We ran HSE on an Ag atom occupying a Zn lattice site (AgZn) in GaInZnO4 (#160) and found that its ZPL energy for electron capture by the +1 charge state is 2.04 eV, its relaxation energy E_rel (electron capture, initial charge +1) is 0.98 eV, its ⟨ħω⟩ (e⁻ capture, initial q = +1) is 68 meV, its lower limit on the Huang–Rhys factor for electron capture by a center of charge +1 is 14.5, its classical electron capture barrier ΔEb (initial charge +1) is 0.28 eV and its peak photon energy emitted if electron capture by the +1 charge state is radiative is 1.05 eV.

When the product complex for the gas-phase ligand-exchange reaction WF6 + BH3 → WHF5 + BH2F (S = 0) is calculated with PW6B95-D3(BJ)//ωB97X-D3(BJ) (remark: not checked against measurements), the 298 K enthalpy referenced to the isolated reactants is -44.0 kJ/mol.

When an O atom (bonded to 2 In and 1 Zn; 3.07 Å from the defect) at an O vacancy holding one H (charge +1; as H on metal; the missing O was bonded to 1 Ga and 2 Zn; nearest metals Zn at 1.7 Å, Zn at 1.8 Å, Ga at 2.6 Å, Zn at 3.1 Å and Ga at 3.2 Å) in amorphous phase of In-Ga-Zn-O with 1:1:2 cation stoichiometry is calculated with HSE06 on r2SCAN geometries (remark: such values missed their lab check; a learned potential made the glass), the ¹⁷O quadrupolar coupling constant C_Q is 3.63 MHz.

When *CH3CHO → *CH2CHO + *H over Ru(0001) is calculated with r2SCAN+rVV10//rev-vdW-DF2 (remark: the same calculation in rev-vdW-DF2 missed its lab check), the activation barrier relative to the adsorbed reactant is 0.16 eV and the ETS − E(gas-phase reactant) is -1.29 eV.

We ran HSE06 on r2SCAN+rVV10 geometries on a substrate-free HfO2 film 6 cation layers thick, cut parallel to the (100) plane of the antipolar Pbca crystal (reference cell for hkl: 10.0 × 5.2 × 5.0 Å, adsorbate loading per face: 2 H2O per 26 Å²) (remark: not checked against measurements) and found that its ΔE vs. bulk m-phase (P21/c) and free H2O at 0 K is 47.9 meV per cation and its E(parent bulk) − E(monoclinic P21/c bulk) is 57.8 meV per cation.

When vacant O site near the boundary between non-crystalline HfO2 and non-crystalline Al2O3 (d = 4.2 Å from interface 2 into a-Al2O3, local coordination 3 × Al, EF = EV (a-HfO2), μ ref. O2 molecule) is calculated with HISS (remark: one site in one model; not checked against measurements), the defect formation energy in charge state +1 is 3.02 eV and the defect formation energy in charge state 0 is 6.72 eV.

When the reaction NH2NH* → NHNH* + H* on Hf/N-terminated HfN(100) is calculated with optB88-vdW//rev-vdW-DF2 (remark: the same calculation in rev-vdW-DF2 missed its lab check; the program warned about an electronic state), the activation barrier relative to the adsorbed reactant is 0.99 eV.

We ran ωB97M-V//r2SCAN+rVV10 on CO2 adsorbate on a hydroxylated monoclinic ZrO2(-111) surface with a bridging OH coverage of 4.5 per nm² (not dissociated, surface concentration 0.75E14 cm-2) (remark: not checked against measurements; a bond of the surface opens) and found that its ΔE_ads (negative means binding) is -1.20 eV.

We ran a collision-limit estimate on ωB97M(2)//PBE0-D3(BJ) on the gas-phase reaction Ti(NEt2)(OMe)3 → Ti(NEt2)(OMe)2 + OMe (remark: not checked against measurements) and found that its upper-bound log10 k(p→∞) at 200 °C, with k in s⁻¹ is -25.4, its upper-bound log10 k(p→∞) at 300 °C, with k in s⁻¹ is -17.5 and its upper-bound log10 k(p→∞) at 400 °C, with k in s⁻¹ is -12.0.

When oxygen adatom on oxygen-precovered iridium (111) (7.8 × 10¹⁴ preadsorbed atoms/cm²) (lateral cell area: 1.03 nm²) is calculated with rev-vdW-DF2 (remark: this method missed its lab check on clean surfaces), the formation energy (reference species: H2O(g), H2(g)) is 1.44 eV and the shift in adsorption energy vs. the clean surface (positive if weaker) is 1.00 eV.

When the reaction SiHN(CH3)2* → N(CH3)2* + SiH* on Si-terminated NiSi2(111) is calculated with harmonic transition-state theory on r2SCAN+rVV10//rev-vdW-DF2 (remark: the same calculation in rev-vdW-DF2 missed its lab check on barriers), the log10 of the forward rate constant in s⁻¹ at 200 °C is 7.9, the log10 of the forward rate constant in s⁻¹ at 300 °C is 8.9, the log10 of the forward rate constant in s⁻¹ at 400 °C is 9.6 and the log10 of the reverse reaction rate per site in s⁻¹ at unit coverages and 300 °C is 8.0.

We ran transition-state theory on r2SCAN+rVV10 on the reaction MoO2Cl2 → MoO2Cl2* (between the inhibitors) at a full inhibitor layer of trimethoxy(propyl)silane (bound by Si(nPr)(OMe)3 → SiC5H13O2* + CH2O* + ½ H2; 2.0 per nm²) on clean Mo(110) surface (in-plane cell area 1.54 nm², pressure of the gas 10 Pa) (remark: not checked against measurements; from a constrained structure, not a true saddle; the adsorbed precursor is ionized, so this holds only at about one per cell; the top may be a constrained point on the way into the layer; with estimated vibrations) and found that its activation energy for reaction out of the adsorbed state from the Arrhenius equation at 400 °C is 0.07 eV, its lg(A/s⁻¹) for the forward reaction of the adsorbed reactant, T = 400 °C is 11.8 and its log10(k/s⁻¹) from the adsorbed state at 400 °C is 11.3.